When Nb12VAl3 [Pmmm] is calculated with DFT (r2SCAN), the average Bader volume per Nb atom is 18.0 Å3, the average Bader volume per V atom is 14.2 Å3 and the average Bader volume per Al atom is 15.8 Å3.
We ran DFT (r2SCAN) on Na4P3 [Cmcm] and found that its average Bader volume per Na atom is 10.2 Å3 and its average Bader volume per P atom is 37.1 Å3.
We ran DFT (r2SCAN) on CsSrGaF6 [P312] and found that its average Bader volume per Cs atom is 38.3 Å3, its average Bader volume per Sr atom is 18.1 Å3, its average Bader volume per Ga atom is 6.5 Å3 and its average Bader volume per F atom is 17.3 Å3.
We ran r2SCAN+rVV10 on C5H5N9O6 [P-1] and found that its average Bader volume per C atom is 8.0 Å3, its average Bader volume per H atom is 3.3 Å3, its average Bader volume per O atom is 15.6 Å3 and its average Bader volume per N atom is 11.0 Å3.
We ran DFT (r2SCAN) on Cs2CaH2F2 [I4/mmm] and found that its average Bader volume per Cs atom is 38.3 Å3, its average Bader volume per Ca atom is 12.5 Å3, its average Bader volume per H atom is 17.8 Å3 and its average Bader volume per F atom is 16.1 Å3.
When Na8Mn4O11 [P1] is calculated with r2SCAN+U, the average Bader volume per Na atom is 7.9 Å3, the average Bader volume per Mn atom is 8.8 Å3 and the average Bader volume per O atom is 14.3 Å3.
When Bi3InS6 [P21/m] is calculated with r2SCAN+rVV10, the average Bader volume per Bi atom is 23.2 Å3, the average Bader volume per In atom is 15.1 Å3 and the average Bader volume per S atom is 26.8 Å3.
We ran r2SCAN+rVV10 on InGa4Sb5 [R3m] and found that its average Bader volume per In atom is 26.0 Å3, its average Bader volume per Ga atom is 21.0 Å3 and its average Bader volume per Sb atom is 37.3 Å3.
We ran DFT (r2SCAN) on HfZrPd3 [C2/m] and found that its average Bader volume per Hf atom is 13.7 Å3, its average Bader volume per Zr atom is 14.1 Å3 and its average Bader volume per Pd atom is 19.9 Å3.
When C4H8Li2O8 [P-1] is calculated with r2SCAN+rVV10, the average Bader volume per Li atom is 3.0 Å3, the average Bader volume per H atom is 2.8 Å3, the average Bader volume per C atom is 5.4 Å3 and the average Bader volume per O atom is 16.6 Å3.
We ran DFT (r2SCAN) on Hf3SnO8 [P2] and found that its average Bader volume per Hf atom is 10.0 Å3, its average Bader volume per Sn atom is 9.9 Å3 and its average Bader volume per O atom is 13.2 Å3.
We ran DFT (r2SCAN) on BaLa3Au4 [Pm] and found that its average Bader volume per Ba atom is 27.1 Å3, its average Bader volume per La atom is 24.5 Å3 and its average Bader volume per Au atom is 32.4 Å3.
We ran DFT (r2SCAN) on Sr2Pt3SnGe4 [P-4m2] and found that its average Bader volume per Sr atom is 18.1 Å3, its average Bader volume per Pt atom is 25.3 Å3, its average Bader volume per Sn atom is 22.5 Å3 and its average Bader volume per Ge atom is 18.2 Å3.
We ran DFT (r2SCAN) on Pb2TeO6 [P-31c] and found that its average Bader volume per Pb atom is 18.4 Å3, its average Bader volume per Te atom is 8.8 Å3 and its average Bader volume per O atom is 15.4 Å3.
We ran r2SCAN+rVV10 on ThSe2I2 [P-1] and found that its average Bader volume per Th atom is 21.8 Å3, its average Bader volume per Se atom is 33.7 Å3 and its average Bader volume per I atom is 47.3 Å3.
When AgPb2Br5 [C2/c] is calculated with r2SCAN+rVV10, the average Bader volume per Ag atom is 19.5 Å3, the average Bader volume per Pb atom is 24.3 Å3 and the average Bader volume per Br atom is 32.6 Å3.
When Ti8Co2Bi [C2/m] is calculated with DFT (r2SCAN), the average Bader volume per Ti atom is 13.4 Å3, the average Bader volume per Co atom is 21.8 Å3 and the average Bader volume per Bi atom is 32.6 Å3.
When Hf3TiRh2 [P4/mmm] is calculated with DFT (r2SCAN), the average Bader volume per Hf atom is 16.4 Å3, the average Bader volume per Ti atom is 14.9 Å3 and the average Bader volume per Rh atom is 22.0 Å3.
When Hf3Zr3Co4 [Amm2] is calculated with DFT (r2SCAN), the average Bader volume per Hf atom is 17.7 Å3, the average Bader volume per Zr atom is 15.0 Å3 and the average Bader volume per Co atom is 18.9 Å3.
We ran DFT (r2SCAN) on YIrSi [Pnma] and found that its average Bader volume per Y atom is 14.2 Å3, its average Bader volume per Ir atom is 24.4 Å3 and its average Bader volume per Si atom is 15.2 Å3.
When AST zeolite silicon dioxide [Fm-3m] is calculated with DFT (r2SCAN), the average Bader volume per Si atom is 2.7 Å3 and the average Bader volume per O atom is 18.4 Å3.
When Y2Ni3PtGa4 [P-4m2] is calculated with DFT (r2SCAN), the average Bader volume per Y atom is 15.2 Å3, the average Bader volume per Ni atom is 16.0 Å3, the average Bader volume per Pt atom is 23.1 Å3 and the average Bader volume per Ga atom is 15.7 Å3.
We ran DFT (r2SCAN) on Cs3PbZn2F9 [P-3m1] and found that its average Bader volume per Cs atom is 30.3 Å3, its average Bader volume per Pb atom is 20.0 Å3, its average Bader volume per Zn atom is 8.9 Å3 and its average Bader volume per F atom is 14.0 Å3.
When Li3VS4 [P-43m] is calculated with r2SCAN+rVV10, the average Bader volume per Li atom is 3.7 Å3, the average Bader volume per V atom is 9.6 Å3 and the average Bader volume per S atom is 40.7 Å3.